Simulation summary

crystal	symmetry	case	experimental value	functional	remark	theoretical band gap [eV]
zinc-blende SnC	F-43m	+0.8% uniaxial strain along [110]	-	HSE06@PBE	-	1.48
Co2InCu	Cm	on the lattice of Co2AgCu	-	BLYP	-	0.00
Nb$_3$HfO$_8$	Pmmm	+1.6% biaxial strain in the (001) plane, other dimensions held	-	DFT-r2SCAN	-	0.00
Ga3P2As	Cm	-	-	r²SCAN+D3(BJ)	-	1.50
1T-HfS$_2$	-	-3% biaxial strain in the (0001) plane, other dimensions held	unstrained HfS2 (P-3m1): band gap 1.96 eV	HSE03	-	1.10
MnFeNi	P3m1	-	-	DFT-PBE	-	0.00
In2GaSb3	Imm2	+0.8% uniaxial strain along [010]	-	DFT-PBEsol	-	0.00
SnPbCs$_2$Cl$_6$	P4/mmm	on the lattice of Cs2PbSnBr6	-	DFT-PBE	-	1.95
Ge$_3$As$_4$	P6$_3$	-	-	DFT-r2SCAN	doubtful: the gap is so narrow that the bands may be crossed or inverted	0.07
Be$_3$CdS$_2$Se$_2$	P3m1	at 8 GPa	-	DFT-PBE	-	0.97
ordered Cd$_{0.8}$Zn$_{0.2}$Te	Imm2	-3% biaxial strain in the (001) plane, other dimensions held	Cd0.8Zn0.2Te (alloy, F-43m): optical gap 1.57 eV (300 K, transmission cut-on energy, optical transmission)	vdW-DF-C09	-	0.93
InB2P3	R3	-1% biaxial strain in the (11-20) plane	-	HSE06@PBE	-	1.06